| Crystal | System | Functional | Remark | log10(k/s⁻¹) for barrier crossing from the adsorbed state at 25 °C | log10(k/s⁻¹) for barrier crossing from the adsorbed state at 250 °C | log10(k/s⁻¹) for barrier crossing from the adsorbed state at 600 °C |
|---|---|---|---|---|---|---|
| amorphous SiO2 with 4.1 OH per nm² | etch step (*O)SiF3 + H2O(g) + H2O(g) → *OH + H2O(g) + SiF3(OH)(g) (H2O breaking the last Si-O back bond, with a second H2O as the proton's relay; once the site has reacted with 2 HF), at the Si that starts bonded to F at 1.56, F at 1.57, F at 1.57 and O at 1.60 Å, whose 1.60 Å bond breaks, 1.45 nm² cell | transition-state theory on HSE06-D3(BJ)//r2SCAN+rVV10 with a ωB97M-V cluster correction | r2SCAN+rVV10 missed its lab check on barriers; one patch of a glass that a learned potential made; one site of one small amorphous model; the products lie above the transition state; the surface is metastable, as it has a lower form | 2.0 | 7.2 | 10.1 |